r2SCAN with semicore states run on am-InGaZnO4, Ga atom (bonded to 4 O at 1.81 to 1.88 Å), pristine, quenched model 4 (remark: such values missed their lab check; a learned potential made the glass; the sign means little, as η is near 1) finished: ⁷¹Ga QCC (C_Q) = 17.1 MHz